Simulation summary

compound, symmetry, method, highest longitudinal-optic (LO) polar mode frequency [1/cm]
Fe₂O₄Sr, P2₁/c, r2SCAN+U and HSE06, 787
Cl₂Zn, P4₂/nmc, r2SCAN and r2SCAN+rVV10, 318
ordered Mg₀.₅Cd₀.₅S, Cm, r²SCAN, 394
AlBiS₃, P2₁/c, r2SCAN and r2SCAN+rVV10, 461